Simulation summary

Co3AgSn3 (space group Cm) by PBEsol+DMFT → largest screened d-shell local moment in the paramagnetic phase 0.422 Bohr magnetons, largest instantaneous d-shell magnetic moment 1.451 Bohr magnetons, quasi-particle mass in units of the bare band mass 1.594